We ran PBEsol on cubic LaAg$_{5}$ intermetallic in F$\bar{4}$3m and found that its density of states within about 0.2 eV of the Fermi level is 0.540 states/eV per atom, its shear modulus (Hill average) is 29.35 GPa, its Young's modulus (Hill average) is 79.88 GPa, its elastic constant C11 is 132.5 GPa, its elastic constant C12 is 77.51 GPa and its elastic constant C44 is 30.65 GPa.